According to PBEsol, In2HfBr2I4 (C2/m) (+3% biaxial strain in the (100) plane, other dimensions held) has a me* of 0.99 m_0.
According to SCAN, ZrTe (P-6m2) has a D(E) averaged from about 0.2 eV below to about 0.2 eV above EF of 0.140 states/eV per atom.
According to PBEsol, Ta3Nb4Fe (P4/mmm) (spins alternating (001) planes) has a D(E) averaged from about 0.4 eV below to about 0.4 eV above EF of 1.077 states/eV per atom and a max. atomic spin moment ms of 1.031 μ_B.
At the SCAN+rVV10 level, Tl2Ti2O7 (C2/m) shows a cell volume per atom of 14.5 A^3/atom.
At the r2SCAN level, LiLuO2 (I41/amd) shows a calculated density of 7.475 g/cm3, a mean nearest-neighbour distance of 2.198 Å, an a of 4.370 Å, a lattice parameter c of 9.953 Å and a mean Lu-site bond distance (CN = 6) of 2.216 Å. Experimentally, it has a = 4.37, c = 9.95 Å (tetragonal, α-LiFeO2 type, X-ray diffraction).
According to r2SCAN, Hg7Se5Te2 (R3m) has a cell volume per atom of 31.3 A^3/atom.
According to MACE-MPA-0 (machine-learned potential), NaBa2Fe2N3 (C2/c) (remark: without LO-TO splitting) has a top zone-centre optical mode of 538 1/cm.
At the PBEsol level, gallium monophosphide (GaP) (R-3m) (+3% shear strain between [11-20] and [1-100]) (remark: doubtful) shows a static dielectric constant κ of 13.9. Experimentally, unstrained GaP (cubic, F-43m) has a static permittivity of 11.1.
At the MACE-MPA-0 (machine-learned potential) level, As2Sb2Se3Te3 (Pm) (remark: doubtful: it relaxed to a cell whose proportions differ from the given one's by over 8%) shows a formation energy of 0.03 eV per atom.
At the PET-MAD-S 1.6 (machine-learned potential) level, In5GaSb6 (C222) shows a K0 of 44 GPa.
According to HSE06+BSE, ethanenitrile (C2H3N) (Cmc21) (at 3 GPa) has a binding energy Eb of the lowest-energy direct exciton of 2.909 eV, an optical gap (lowest bright exciton) of 5.125 eV and a refractive index at λ = 589 nm from the Bethe–Salpeter equation of 1.727.
At the PBEsol level, Sn7Si2C3 (P3m1) (at 2 GPa) shows a cell volume per atom of 19.9 A^3/atom.
According to AM05, HfZrMo4O16 (C2) has a theoretical Eg of 2.82 eV.
According to MACE-MPA-0 (machine-learned potential), Nb2Co2GaP (I-42d) has a c44 of 46.77 GPa, a VRH Poisson's ratio of 0.359, a polycrystalline P-wave velocity of 5.662 km/s, a S-wave velocity of the polycrystalline material of 2.656 km/s and a Debye characteristic temperature from elastic data of 359.4 K.
According to r²SCAN+D3(BJ), TaSn2S6 (C2/m) has a formation energy of -0.78 eV per atom.
According to HSE06, C15 TaCo2 (Fd-3m) has a D(E) averaged from about 0.2 eV below to about 0.2 eV above EF of 0.717 states/eV per atom, a spin polarization near the Fermi level of -24.72 % and a max. atomic spin moment ms of 2.109 μ_B.